With GGA-PBEsol, we obtain for Pb2TeS (11-20) (R-3m) (4.4-Å-thick slab) a specific surface energy of 0.25 J m-2. Calculations on the (001) surface of NiAl2 (Immm) (16.0 Å film) with r²SCAN (remark: doubtful: it includes the strain energy of another functional's geometry) yield a specific surface energy of 1.80 J m-2.